Computed values

ZnO2 (space group No. 205), Fe atom occupying a Zn lattice site, 6.25% Fe doping
functional: r2SCAN
a-axis lattice constant: 4.874 Å
⟨d⟩ from the doped site to its 6 NNs: 2.081 Å
ΔV_atom/V_atom: 0.086 %

thortveitite-type In2Si2O7, Ta atom occupying an In lattice site, 1/6 substitution
functional: r2SCAN
a-axis lattice constant: 6.871 Å
lattice constant b: 8.658 Å
c-axis lattice parameter: 4.677 Å
⟨d⟩ from the doped site to its 6 NNs: 2.005 Å
ΔV_atom/V_atom: 2.543 %

MgCd2SSe2 (space group Imm2), Sb substituting for Se, 1 in 10
functional: HSE06
a-axis lattice constant: 4.179 Å
lattice constant b: 12.85 Å
c-axis lattice parameter: 6.076 Å
⟨d⟩ from the doped site to its 4 NNs: 2.786 Å
ΔV_atom/V_atom: 1.493 %

SnZr2Mg (space group No. 139)
functional: r2SCAN
a-axis lattice constant: 4.363 Å
c-axis lattice parameter: 9.109 Å
ρ_calc: 6.235 g/cm^3
mean nearest-neighbour distance: 3.085 Å
closest atom–atom distance: 3.085 Å

thortveitite (Sc2Si2O7) (space group No. 12), Sb atom occupying a Sc lattice site, 25% Sb doping
functional: HSE06
a-axis lattice constant: 6.647 Å
lattice constant b: 8.547 Å
c-axis lattice parameter: 4.660 Å
⟨d⟩ from the doped site to its 6 NNs: 2.265 Å
ΔV_atom/V_atom: 2.649 %

TlKI2 (space group No. 166)
functional: HSE06
a-axis lattice constant: 5.042 Å
c-axis lattice parameter: 24.77 Å
ρ_calc: 4.543 g/cm^3
mean nearest-neighbour distance: 3.567 Å
closest atom–atom distance: 3.565 Å

LaPt2Ni3 (space group P6/mmm)
functional: r2SCAN
a-axis lattice constant: 5.194 Å
c-axis lattice parameter: 4.158 Å
ρ_calc: 12.05 g/cm^3
mean nearest-neighbour distance: 2.636 Å
average distance d_avg from La to the 18 nearest atoms: 3.217 Å

Ni5PdFe6 (space group No. 65)
functional: r2SCAN
a-axis lattice constant: 3.574 Å
lattice constant b: 10.82 Å
c-axis lattice parameter: 7.192 Å

Pt3PdTe8 (space group C2/m)
functional: r2SCAN
a-axis lattice constant: 10.82 Å
lattice constant b: 8.108 Å
c-axis lattice parameter: 8.868 Å

WZr3N6 (space group No. 36)
functional: PBEsol
a-axis lattice constant: 8.530 Å
lattice constant b: 10.83 Å
c-axis lattice parameter: 5.293 Å

FeRuSr2O6 (space group No. 12)
functional: r2SCAN
a-axis lattice constant: 9.613 Å
lattice constant b: 5.546 Å
c-axis lattice parameter: 5.583 Å

Bi2Sn2KRb (space group No. 156)
functional: r2SCAN
a-axis lattice constant: 4.550 Å
c-axis lattice parameter: 13.37 Å

Hf4SSeTe6 (space group No. 6), In atom occupying a Hf lattice site (site 2 of 4), 12.5% In doping
functional: r2SCAN+D3(BJ)
a-axis lattice constant: 6.652 Å
lattice constant b: 3.878 Å
c-axis lattice parameter: 13.83 Å
⟨d⟩ from the doped site to its 6 NNs: 2.987 Å
ΔV_atom/V_atom: 1.767 %

ZrLaGe (space group No. 139), Bi atom occupying a Ge lattice site, 1/10 substitution
functional: r2SCAN
a-axis lattice constant: 4.303 Å
c-axis lattice parameter: 16.81 Å
⟨d⟩ from the doped site to its 9 NNs: 3.232 Å
ΔV_atom/V_atom: 1.788 %

Bi2Sr2O5 (space group No. 62), Sb atom occupying a Bi lattice site (site 1 of 2), 1/8 substitution
functional: HSE06
a-axis lattice constant: 14.55 Å
lattice constant b: 6.155 Å
c-axis lattice parameter: 7.672 Å
⟨d⟩ from the doped site to its 3 NNs: 1.944 Å
ΔV_atom/V_atom: -0.359 %

MoFe4 (space group P-1)
functional: r2SCAN
remark: doubtful
a-axis lattice constant: 2.932 Å
lattice constant b: 4.819 Å
c-axis lattice parameter: 4.820 Å
ρ_calc: 8.581 g/cm^3
mean nearest-neighbour distance: 2.502 Å
average distance d_avg from Fe to the 14 nearest atoms: 2.688 Å